First-principles data

crystal; symmetry; case; expt.; functional; remark; result
zincblende indium phosphide; F-43m; -2.25% strain along the [110] axis, no transverse cell relaxation; -; Vashishta (force field); -; minimum optical phonon frequency ω_min at the Γ point (imaginary modes negative) 336.1 cm-1
AuSbS2; P4mm; +2.4% axial strain in the [110] direction; -; PBE+D3(BJ); -; minimum optical phonon frequency ω_min at the Γ point (imaginary modes negative) 57.14 cm-1
ordered Sn0.5Ge0.5O2; Cmmm; +2% biaxial strain in (001), no Poisson relaxation; -; PET-OMat-S (machine-learned potential); -; minimum optical phonon frequency ω_min at the Γ point (imaginary modes negative) 108.2 cm-1
HfTiGe2Si2; C2; -; -; SevenNet-l3i5 (machine-learned potential); -; minimum optical phonon frequency ω_min at the Γ point (imaginary modes negative) 99.24 cm-1
hexagonal GaInO3; P63/mmc; -; -; GGA-PBEsol; -; minimum optical phonon frequency ω_min at the Γ point (imaginary modes negative) 82.20 cm-1
SnPt3Nb3GeSi2; Pm; -; -; PET-OMat-S (machine-learned potential); doubtful: it relaxed to a cell whose proportions differ from the given one's by over 8%; minimum optical phonon frequency ω_min at the Γ point (imaginary modes negative) 68.31 cm-1
NiCo5Ir2; C2/m; -; -; MACE-MPA-0 (machine-learned potential); -; minimum optical phonon frequency ω_min at the Γ point (imaginary modes negative) 88.24 cm-1
NaCl-type strontium telluride; -; -2.4% axial strain in the [001] direction; unstrained SrTe (Fm-3m): refractive index 2.408 (at 589 nm); GGA-PBE; -; "minimum optical phonon frequency ω_min at the Γ point (imaginary modes negative) 106.5 cm-1; average high-frequency dielectric constant 6.003; directionally averaged long-wavelength refractive index 2.450; optical anisotropy Δn (ne − no) 0.018"